Simulation summary

| compound | symmetry | case | method | result |
|---|---|---|---|---|
| Ir$_{3}$NiCu$_{2}$ | P4mm | - | revTPSS | D(E) averaged from about 0.2 eV below to about 0.2 eV above E$_{F}$ 0.960 states/eV per atom |
| NbNi | P4/mmm | at the lattice parameters of NbPd | LDA | D(E) averaged from about 0.2 eV below to about 0.2 eV above E$_{F}$ 1.012 states/eV per atom; average Fermi velocity 3.833 10⁵ m/s; largest on-site spin moment 0.000 Bohr magnetons |